Calculated properties

r2SCAN+rVV10 predicts that CrSb2Se4 (C2/m) has a Cr 3d projected DOS at the Fermi level (states/eV per Cr atom) of 0.50, a Sb 5s projected DOS at the Fermi level (states/eV per Sb atom) of 0.014, a Sb 5p projected DOS at the Fermi level (states/eV per Sb atom) of 0.15 and a Se 4p projected DOS at the Fermi level (states/eV per Se atom) of 0.098.